When As0.29Te0.27Se0.44 glass is calculated with r2SCAN meta-GGA (remark: a learned potential made the glass), the static dielectric constant is 16.147.